Simulation summary

compound & case & method & remark & result \\
\hline
clean TiC(100) surface with an adsorbed Re_5 cluster & lowest form found, unreacted with the surface & RPBE & the same calculation in r2SCAN+rVV10 missed its lab check & binding energy per atom against isolated adatoms (positive if bound) 1.30 eV; energy to detach one atom as an isolated adatom 0.97 eV; energy per atom relative to the bulk metal 1.76 eV; binding energy per atom against free atoms (positive if bound) 5.28 eV; energy to split into adsorbed clusters of 3 and 2 atoms 3.54 eV \\
5-atom Mn cluster on the Rh(111) surface & lowest form found, unreacted with the surface & RPBE & the same calculation in r2SCAN+rVV10 missed its lab check & binding energy per atom against isolated adatoms (positive if bound) 0.19 eV; energy to detach one atom as an isolated adatom 0.33 eV; binding energy per atom against free atoms (positive if bound) 3.25 eV; energy to split into adsorbed clusters of 3 and 2 atoms 0.41 eV \\
a 4-atom Mg cluster on bare RuO2(110) & lowest form found, unreacted with the surface & DFT-PBEsol & the same calculation in r2SCAN+rVV10 missed its lab check; rests on an intact structure that is metastable against reacting with the surface; the slab's magnetism may be an artefact & binding energy per atom against isolated adatoms (positive if bound) 0.08 eV; energy to detach one atom as an isolated adatom 0.20 eV; energy per atom relative to the bulk metal -1.38 eV; binding energy per atom against free atoms (positive if bound) 3.09 eV; energy to split into adsorbed clusters of 2 and 2 atoms -0.19 eV \\
adsorbed indium cluster of 2 atoms on the clean W-terminated WC(0001) surface & lowest form found, unreacted with the surface & DFT-PBEsol & the same calculation in r2SCAN+rVV10 missed its lab check & binding energy per atom against isolated adatoms (positive if bound) 0.24 eV; energy to detach one atom as an isolated adatom 0.48 eV; binding energy per atom against free atoms (positive if bound) 3.19 eV \\
W3 cluster adsorbed on graphene & lowest form found, unreacted with the surface & r2SCAN+rVV10 & this method missed its lab check & binding energy per atom against isolated adatoms (positive if bound) 2.76 eV; energy to detach one atom as an isolated adatom 4.52 eV; energy per atom relative to the bulk metal 5.00 eV; binding energy per atom against free atoms (positive if bound) 3.35 eV \\
5-atom Sn cluster on bare β-Si3N4(0001) & lowest form found, unreacted with the surface & DFT-PBEsol & the same calculation in r2SCAN+rVV10 missed its lab check; the surface is metastable, as it has a lower form & binding energy per atom against isolated adatoms (positive if bound) 0.40 eV; energy to detach one atom as an isolated adatom 0.52 eV; energy to split into adsorbed clusters of 3 and 2 atoms 0.39 eV \\
6-atom manganese nucleus on the surface of monolayer MoTe2 & lowest form found, unreacted with the surface & HSE06+D3(BJ)//r2SCAN+rVV10 & the same calculation in r2SCAN+rVV10 missed its lab check; an atom lies within the surface; includes the cost of raising sunken adatoms to the surface; rests on an intact structure that is metastable against reacting with the surface & binding energy per atom against isolated adatoms (positive if bound) -0.24 eV \\
cluster of 6 Fe atoms on pristine, unpassivated wurtzite ZnO(10-10) & lowest form found, unreacted with the surface & HSE06+D3(BJ)//r2SCAN+rVV10 & the same calculation in r2SCAN+rVV10 missed its lab check; a larger cell may hold a lower, longer shape; rests on an intact structure that is metastable against reacting with the surface; the program warned about an electronic state; the flat form isn't level & binding energy per atom against isolated adatoms (positive if bound) 0.28 eV; binding energy per atom against free atoms (positive if bound) 2.54 eV; energy to split into adsorbed clusters of 4 and 2 atoms 0.65 eV \\
a 5-atom Sn cluster on bare Ge(100), with buckled dimers (p(2×2)) & lowest form found, unreacted with the surface & DFT-PBEsol & the same calculation in r2SCAN+rVV10 missed its lab check; the flat form isn't level & binding energy per atom against isolated adatoms (positive if bound) 0.36 eV; energy to detach one atom as an isolated adatom 0.23 eV; energy to split into adsorbed clusters of 3 and 2 atoms -0.07 eV \\
2-atom palladium cluster supported on monolayer PtSe2 in the 1T phase & lowest form found, unreacted with the surface & HSE06+D3(BJ)//r2SCAN+rVV10 & the same calculation in r2SCAN+rVV10 missed its lab check; rests on an intact structure that is metastable against reacting with the surface & binding energy per atom against isolated adatoms (positive if bound) 0.08 eV; energy to detach one atom as an isolated adatom 0.17 eV; binding energy per atom against free atoms (positive if bound) 2.40 eV \\
cluster of 4 ruthenium atoms on a silanized, (101)-oriented α-cristobalite SiO2 substrate with 2.4 trimethylsilyloxy and 2.4 OH groups per square nanometre & lowest form found, unreacted with the surface & rev-vdW-DF2 & the same calculation in r2SCAN+rVV10 missed its lab check; may include a change of the surface itself; an atom lies within the surface; rests on an intact structure that is metastable against reacting with the surface; the flat form isn't level & binding energy per atom against isolated adatoms (positive if bound) 2.57 eV; energy to detach one atom as an isolated adatom 4.05 eV; energy to split into adsorbed clusters of 2 and 2 atoms 4.95 eV \\
2-atom Sb cluster on TiN(111) terminated by a complete NH layer at the positions of the next N layer & lowest form found, unreacted with the surface & DFT-PBEsol & the same calculation in r2SCAN+rVV10 missed its lab check; the intact adatom is only metastable; an idealized termination & binding energy per atom against isolated adatoms (positive if bound) 0.78 eV; energy to detach one atom as an isolated adatom 1.57 eV \\
a 3-atom Ir cluster on Al(111) & lowest form found, including any reaction with the surface & RPBE & the same calculation in r2SCAN+rVV10 missed its lab check; it reacts with the surface, and a lower structure may well be missing & binding energy per atom against isolated adatoms (positive if bound) 0.33 eV \\
Pt3 cluster on H-terminated Si(111) (one H per top Si atom) & lowest form found, including any reaction with the surface & DFT-PBEsol & the same calculation in r2SCAN+rVV10 missed its lab check; it reacts with the surface, and a lower structure may well be missing & binding energy per atom against isolated adatoms (positive if bound) 0.41 eV; energy per atom relative to the bulk metal 0.49 eV \\
a 2-atom Rh cluster on bare InP(110) & lowest form found, including any reaction with the surface & rev-vdW-DF2 & the same calculation in r2SCAN+rVV10 missed its lab check; an atom lies within the surface; it reacts with the surface, and a lower structure may well be missing & binding energy per atom against isolated adatoms (positive if bound) 0.46 eV \\